With WC, we obtain for hcp Re (P63/mmc) a density of states within about 0.4 eV of the Fermi level of 0.859 states/eV per atom.

Calculations on Ru₄Ca₂Sr₂SiGe₃ (I4mm) (under biaxial strain of +0.8% in the (001) plane) with DFT-HSE06 yield a density of states within about 0.4 eV of the Fermi level of 0.246 states/eV per atom, an energy relative to the unstrained cell of 1.733 meV/atom and a mean in-plane stress, positive in tension of 1.501 GPa.

Calculations on AlRuBi₂O₆ (R-3) with DFT-r2SCAN yield a density of states within about 0.4 eV of the Fermi level of 0.309 states/eV per atom, a spin polarisation near the Fermi level of -91.52 %, a highest zone-centre vibration of the computed cell of 693.6 cm⁻¹ and a largest spin moment on one atom of 0.658 μB.

Calculations on Sc₂Y₄ZnMgN₂ (I4/mmm) with vdW-DF-C09 yield a density of states within about 0.4 eV of the Fermi level of 0.697 states/eV per atom.